Simulation summary

Q: What does RPBE ΔSCF on r2SCAN+rVV10 geometries give for a surface Si atom (bonded to 3 Co and 3 Si, and to O of the adsorbate; 0.1 Å below the adsorbate-free surface's top heavy atom) beside intact adsorbed EtOH on clean Si-Co-Si trilayer-terminated CoSi2(111) (adsorbed at an areal density of 0.91/nm²) (remark: its lab check passed, but had no case like this)?
A: The BE(Si 2p3/2) relative to the Fermi edge with single-line experimental calibration is 99.73 eV and the Si 2p3/2 chemical shift referenced to the substrate's own Si 2p3/2 line is 0.23 eV.

Q: What does PBEsol ΔSCF on r2SCAN+rVV10 geometries give for a surface Si atom (bonded to Cl and 2 Si, and to C of the adsorbate; 1.8 Å below the adsorbate-free surface's top heavy atom) beside reacted EtCOOH (inserted into a surface Si-Si bond) on 2×1-reconstructed Si(100) slab with both atoms of every dimer singly Cl-terminated (adsorbed at an areal density of 0.85/nm²) (remark: other products may be lower)?
A: The binding energy Eb of the silicon 2p3/2 level with respect to the vacuum level of the surface without adsorbates (calibrated to one measured line) is 105.84 eV and the Si 2p3/2 chemical shift referenced to the substrate's own Si 2p3/2 line is 0.84 eV.

Task: estimate the r2SCAN ΔSCF on r2SCAN+rVV10 geometries result for a surface Si atom (bonded to 4 Ni, and to O of the adsorbate; 0.2 Å above the adsorbate-free surface's top heavy atom) beside intact adsorbed Co(CO)3(NO) on clean NiSi(010) slab (Miller indices referred to the Pnma cell with b shortest) (adsorbed at an areal density of 0.89/nm²) (remark: its lab check passed, but had no case like this; the thin slab distorts; the surface is metastable, as it has a lower form; partly dissociated, with a bond stretched by over 18%; a bond of the surface opens).
Answer: BE(Si 2p3/2) relative to the Fermi edge with single-line experimental calibration 100.00 eV, Si 2p3/2 chemical shift referenced to the substrate's own Si 2p3/2 line 0.43 eV, initial-state component of the Si 2p3/2 binding energy shift with respect to the substrate line 0.33 eV and final-state contribution to the Si 2p3/2 core-level shift relative to the substrate peak 0.10 eV

Task: estimate the r2SCAN ΔSCF on r2SCAN+rVV10 geometries result for a surface Si atom (bonded to Si and 2 Ge, and to Ru of the adsorbate; 0.2 Å above the adsorbate-free surface's top heavy atom) beside reacted (benzene)(1,3-cyclohexadiene)ruthenium (turned into C12H15Ru (with H from the slab, on Si)) on H/Si0.5Ge0.5(100)-(2×1) with two H per dimer, one on each atom (adsorbed at an areal density of 0.82/nm²) (remark: its lab check passed, but had no case like this; one random arrangement of the alloy; other products may be lower).
Answer: binding energy Eb of the silicon 2p3/2 level with respect to the vacuum level of the surface without adsorbates (calibrated to one measured line) 104.10 eV, Si 2p3/2 chemical shift referenced to the substrate's own Si 2p3/2 line 0.15 eV, initial-state component of the Si 2p3/2 binding energy shift with respect to the substrate line 0.11 eV and final-state contribution to the Si 2p3/2 core-level shift relative to the substrate peak 0.04 eV

Q: What does PBEsol ΔSCF on r2SCAN+rVV10 geometries give for a surface Si atom (bonded to 3 N, and to O of the adsorbate; 1.8 Å below the adsorbate-free surface's top heavy atom) beside reacted atomic O (turned into H2NO (with NH2 from the slab, on Si)) on β-Si3N4(10-10) with 4.5 NH2 and 4.5 NH per nm² (coverage 0.76 per nm²) (remark: its lab check passed, but had no case like this; other products may be lower)?
A: The binding energy Eb of the silicon 2p3/2 level with respect to the vacuum level of the surface without adsorbates (calibrated to one measured line) is 105.75 eV and the Si 2p3/2 chemical shift referenced to the substrate's own Si 2p3/2 line is 0.30 eV.

Task: estimate the PBEsol ΔSCF on r2SCAN+rVV10 geometries result for a Si atom (bonded to 3 C and Se; one of 2 alike) of gaseous bis(trimethylsilyl)selenium (Se(SiMe3)2) (free gas-phase molecule) (remark: its lab check passed, but lacked some of these elements).
Answer: EB(Si 2p3/2) (E_vac = 0, calibrated to one experimental line) 106.04 eV and Si 2p3/2 BE shift from Si with 4 bonded H neighbors in SiH4 vapor -1.06 eV

Task: estimate the r2SCAN ΔSCF on r2SCAN+rVV10 geometries result for a Si atom (in C2H7NSi; bonded to H and N, and to 2 O of the surface) of the adsorbed product of the step O-H* + O-SiH(NMe2)2* → (O)2SiH(NMe2)* + HNMe2 (earlier: SiH(NMe2)3 binds at O-H and loses NMe2 as HNMe2) on non-crystalline SiO2 carrying 4.1 OH per nm² of surface (adsorbed at an areal density of 0.69/nm²) (remark: its lab check passed, but had no case like this; one small patch, and a learned potential made the glass; the surface is metastable, as it has a lower form; the product may have lower forms).
Answer: binding energy Eb of the silicon 2p3/2 level with respect to the vacuum level of the surface without adsorbates (calibrated to one measured line) 107.79 eV, Si 2p3/2 chemical shift referenced to the substrate's own Si 2p3/2 line -1.07 eV, initial-state component of the Si 2p3/2 binding energy shift with respect to the substrate line -0.98 eV and final-state contribution to the Si 2p3/2 core-level shift relative to the substrate peak -0.09 eV

Task: estimate the PBEsol ΔSCF on r2SCAN+rVV10 geometries result for a Si atom (bonded to N and 3 C; one of 2 alike) of intact adsorbed SiMe3(NHSiMe3) on pristine (001) facet of C54-type TiSi2 (adsorbed at an areal density of 0.64/nm²) (remark: its lab check passed, but had no case like this; the thin slab distorts; the surface is metastable, as it has a lower form; a bond of the surface opens; the hole is probably overscreened in this small cell).
Answer: BE(Si 2p3/2) relative to the Fermi edge with single-line experimental calibration 101.60 eV and Si 2p3/2 chemical shift referenced to the substrate's own Si 2p3/2 line 2.44 eV

Task: estimate the RPBE ΔSCF on r2SCAN+rVV10 geometries result for a Si atom (in C3H7Si; bonded to C, and to 4 W of the surface) of reacted Si(nPr)Cl3 (split into C3H7Si (on W) and 3 × Cl (on W)) on bare W(110) (coverage 0.88 per nm²) (remark: its lab check passed, but had no case like this; other products may be lower).
Answer: BE(Si 2p3/2) relative to the Fermi edge with single-line experimental calibration 98.76 eV

Q: What does RPBE ΔSCF on r2SCAN+rVV10 geometries give for a Si atom (bonded to 3 H and N) of intact adsorbed SiH3(NEt2) on bare RuAl(110) (coverage 1.00 per nm²) (remark: its lab check passed, but had no case like this; at best metastable, as a reacted form is lower; the hole is probably overscreened in this small cell; a charge-transfer final state, so the main line may lie higher)?
A: The BE(Si 2p3/2) relative to the Fermi edge with single-line experimental calibration is 101.34 eV.

Task: estimate the r2SCAN ΔSCF on r2SCAN+rVV10 geometries result for a Si atom (bonded to N and 3 C) of intact adsorbed SiMe3(NMe2) on amorphous HfO2 with 6.7 F atoms/nm² (adsorbed at an areal density of 0.84/nm²) (remark: its lab check passed, but had no case like this; one small patch, and a learned potential made the glass; the surface is metastable, as it has a lower form).
Answer: binding energy Eb of the silicon 2p3/2 level with respect to the vacuum level of the surface without adsorbates (calibrated to one measured line) 106.57 eV

Q: What does r2SCAN ΔSCF on r2SCAN+rVV10 geometries give for a Si atom (in Cl2HSi; bonded to H and 2 Cl, and to Ta of the surface) of reacted SiHCl3 (split into Cl2HSi (on Ta) and Cl (on Ta)) on structurally distorted (100)-oriented cubic TaN with a bare surface (adsorbed at an areal density of 0.65/nm²) (remark: its lab check passed, but had no case like this; the thin slab distorts; the surface is metastable, as it has a lower form; the slab is probably too thin, so it may be 0.4 eV off; other products may be lower)?
A: The BE(Si 2p3/2) relative to the Fermi edge with single-line experimental calibration is 101.45 eV.